pyrite-type GeN2 [Pa-3], holes; r2SCAN + SOC; S (300 K, doping 1e+18 cm⁻³) 589 uV/K; S (300 K, doping 1e+19 cm⁻³) 391 uV/K; S (300 K, doping 1e+20 cm⁻³) 199 uV/K; S (300 K, doping 1e+21 cm⁻³) 55 uV/K
Sc₂O₂Se [P6₃/mmc, hexagonal]; DFT-r2SCAN; √⟨u_c²⟩ of Sc at 298 K 0.067 angstrom; Sc RMS displacement ⊥ c at 298 K 0.066 angstrom; √⟨u_c²⟩ of O at 298 K 0.071 angstrom; O RMS displacement ⊥ c at 298 K 0.074 angstrom; √⟨u_c²⟩ of Se at 298 K 0.068 angstrom; Se RMS displacement ⊥ c at 298 K 0.069 angstrom
ordered CuGa₀.₅Al₀.₅S₂ [I4̄2m, tetragonal]; DFT-r2SCAN; calculated smallest direct gap 1.31 eV
monoclinic Ba₂BiSbO₆, conduction-band electrons; r2SCAN + SOC; maximum PF/τ at room temperature with a Seebeck coefficient of at least 100 μV/K in magnitude 9.0 ×10¹⁰ W/(m K² s)